First-principles data

| crystal | symmetry | system | functional | remark | result |
|---|---|---|---|---|---|
| pristine Pt(111) | - | C atom (in C9H15Pt; bonded to 3 H and Pt; 5.8 Å above the adsorbate-free surface's top heavy atom; one of 2 alike) of the adsorbed product of the step Pt(MeCp)Me3 → C9H15Pt* + H* (Pt(MeCp)Me3 dissociates at a C-H bond of the ring's methyl), surface coverage 0.94 nm⁻² | r2SCAN+rVV10 | the program warned about the relaxation's electronic state; the product may have lower forms | bond length C-H 1.09 Å; bond length C-Pt 2.05 Å |
| clean monoclinic HfO₂(001) surface | - | C atom (in C2H6N; bonded to 3 H and N; one of 2 alike) of reacted SiH(NMe2)3 (split into C4H13N2Si (on Hf and O) and C2H6N (on Hf)), surface coverage 0.95 nm⁻² | r2SCAN+rVV10 | the surface is metastable, as it has a lower form; other products may be lower | shortest bond length C-H 1.09 Å; longest bond length C-H 1.10 Å; bond length C-N 1.45 Å; height above the adsorbate-free surface's top heavy atom 2.1 Å |
| orthorhombic (Pca2_1) Hf₀.₅Zr₀.₅O₂(001) ferroelectric capacitor with Ta-terminated TaN(111) electrodes at zero bias | - | 8 cation planes thick, ordered alloy, rock-salt TaN strained to fit the film, abrupt single-domain model, polarization counted from cubic fluorite, with 1/2 O removed for each outermost cation at its top interface, polarized away from the top interface, at the interface that the polarization points away from | r2SCAN+rVV10 | not checked against measurements; an electrode reconstructed | areal density of contacts from the film's O to the electrode's Ta 11.4 per nm²; shortest length of contacts from the film's O to the electrode's Ta 2.12 Å; mean length of contacts from the film's O to the electrode's Ta 2.18 Å; areal density of contacts from the film's Hf to the electrode's Ta 13.9 per nm²; shortest length of contacts from the film's Hf to the electrode's Ta 2.94 Å; mean length of contacts from the film's Hf to the electrode's Ta 3.40 Å |
| V_O near the Al₂O₃/GaN(0001) interface | - | 1.7 Å into the amorphous Al2O3 from interface 2, the N face, (000-1), of GaN against Al2O3, total charge +1, reaction: H in the O vacancy → the vacancy + H on a nearby anion | r2SCAN | one path at one site in one model; only H's modes are counted, with one too many at the saddle; not checked against measurements | zero-point correction to the forward barrier (with hydrogen) 0.097 eV; zero-point correction to the forward barrier (with deuterium) 0.069 eV; zero-point correction to the reverse barrier (with hydrogen) -0.022 eV; zero-point correction to the reverse barrier (with deuterium) -0.015 eV; zero-point correction to the reaction energy (with hydrogen) 0.119 eV; zero-point correction to the reaction energy (with deuterium) 0.084 eV |
| Re | P6₃/mmc | freestanding (0001) thin film (t = 2.23 nm), 10-monolayer film, J ∥ [112̄0], 300 K | PBEsol on rescaled r2SCAN geometries | not checked against measurements | ballistic conductance per width (Fermi level shifted by -0.2 eV) 38.6 G₀/nm; ballistic conductance per width (Fermi level shifted by -0.1 eV) 33.8 G₀/nm; ballistic conductance per width (Fermi level shifted by +0.1 eV) 29.6 G₀/nm; ballistic conductance per width (Fermi level shifted by +0.2 eV) 28.5 G₀/nm |
| reaction AlCpCl* → AlCl* + (Cp)* on Al/Ru-terminated RuAl(110) | - | - | harmonic transition-state theory on RPBE//rev-vdW-DF2 | an adsorbate's ring lies on the surface, and has nearly left its metal | log10 of the forward rate constant in s⁻¹ (200 °C) 11.8; log10 of the forward rate constant in s⁻¹ (300 °C) 12.0; log10 of the forward rate constant in s⁻¹ (400 °C) 12.2 |
| Zn/Ru(0001) (single adatom, B step, triangular microfacet) | - | - | transition-state theory on r2SCAN+rVV10 with PBEsol's prefactor | this method missed its lab check on barriers; the program warned about an electronic state; the slab's magnetism may be an artefact; only a scale, as the barrier is under 3 kT | rate per path of hopping on the terrace (250 °C) 1.8e+11 s⁻¹; rate per path of hopping on the terrace (400 °C) 3.1e+11 s⁻¹ |
| interstitially incorporated O₂ molecule in amorphous indium-zinc oxide (In:Zn molar ratio of 1:1) | - | EF = E_CBM, with respect to O₂(g) | HISS | a learned potential made the glass; not checked against measurements, and a related check on crystals missed; without dispersion | standard deviation over sites beside voids of the formation energy (charge 0) 0.43 eV |
| reaction CoCp(CO)2* → Co(CO)2* + (Cp)* on Si-terminated CoSi2(111) precovered with 6.1 Co per nm² | - | simulation cell of 1.49 nm² in the surface plane | optB88-vdW//rev-vdW-DF2 | the same calculation in rev-vdW-DF2 missed its lab check on clean surfaces' barriers; DFT didn't follow the whole path | energy of the transition state relative to the gas-phase reactant -2.17 eV |
| HfSiO4 | I41/amd | Y on Hf's site, charge 0, spin 1/2, about C1 symmetry, nucleus: O with 1 Si at 1.64 Å and 2 Hf at 2.14 to 2.26 Å, 2.66 Å from the atom with the most spin | r2SCAN on HSE06 geometries | the defect's images may have set the spin's place | quadrupole coupling eQVzz/h of ¹⁷O 3.19 MHz; net spin on the atom (in its Voronoi cell) 0.016 electrons |
| In-Ga-Zn oxide (amorphous, 4:2:3 metal atomic ratio) | - | Zn atom (bonded to 5 O; 2.59 Å from the defect) at an O vacancy with one H 3.5 Å away (charge -1; as H on metal; the missing O was bonded to 3 In and 1 Zn; the metals nearest to the vacant site are In at 1.9 Å, In at 2.2 Å, In at 2.2 Å, In at 2.4 Å and Zn at 2.9 Å) | HSE06 on r2SCAN geometries | such values missed their lab check; a learned potential made the glass; it may ionize in a larger cell; metals trap two of the electrons, and in HSE06 such forms are almost never as stable as charge +1 | quadrupole coupling C_Q of ⁶⁷Zn 14.2 MHz |
| gaseous BeBr | - | name: beryllium monobromide | binary-encounter-Bethe (BEB) theory on G0W0 levels//ωB97X-D3(BJ) | not checked against measurements | total electron-impact ionization cross section at 10 eV 0.172 Å²; total electron-impact ionization cross section at 12 eV 0.589 Å²; total electron-impact ionization cross section at 15 eV 1.83 Å²; total electron-impact ionization cross section at 20 eV 3.56 Å²; total electron-impact ionization cross section at 30 eV 5.44 Å²; total electron-impact ionization cross section at 50 eV 6.49 Å² |
| short-circuited Mo(110)/wurtzite Al₀.₆₇Sc₀.₃₃N(0001)/Mo(110) capacitor | - | 8 cation planes thick, ordered alloy with zigzag chains of the rarer cation, bcc Mo strained to fit the film, single domain, with In in place of all the outermost cations at its top interface, polarized away from the top interface | LDA on r2SCAN+rVV10 geometries | not checked against measurements; an interface reacted | shift of the top interface's electron barrier from the stoichiometric interface's 0.36 eV |
| Os | P6₃/mmc | freestanding (0001) thin film (t = 1.08 nm), 5 atomic layers thick, top surface covered by an ordered chlorine overlayer at 7.7 atoms nm⁻², T = 300 K, current ∥ [112̄0] | r2SCAN | not checked against measurements; the adsorbed atoms are so close that they probably repel and overlap | ballistic conductance per width (Fermi level shifted by -0.2 eV) 14.4 G₀/nm; ballistic conductance per width (Fermi level shifted by -0.1 eV) 15.6 G₀/nm; ballistic conductance per width (Fermi level shifted by +0.1 eV) 16.0 G₀/nm; ballistic conductance per width (Fermi level shifted by +0.2 eV) 16.9 G₀/nm |
| molybdenum silicide (MoSi₂) | I4/mmm | point defect Bi_Mo, element-rich limits at μi = μi(pure element) or where a vacancy formation energy reaches zero, other compounds neglected | optB86b-vdW on r2SCAN geometries | not checked against measurements; may not be converged with the cell's size | solution energy (Mo-rich, Bi from bulk Bi) 7.57 eV; solution energy (Si-rich, Bi from bulk Bi) 6.19 eV |
| second transition state of F⁻ attack on the ZrO₂ model cluster Zr(OH)₃-OZr(OH)₃ in aqueous solution (Zr–O cleavage pathway) | - | 6 further explicit waters, etchant at 1 mol/L, a path on which the metal first binds the new group; at this point: Zr-O breaks | B3LYP-D4/C-PCM | - | Zr-O distance (bond to the leaving group) 3.246 Å; magnitude of the imaginary frequency 104 cm-1 |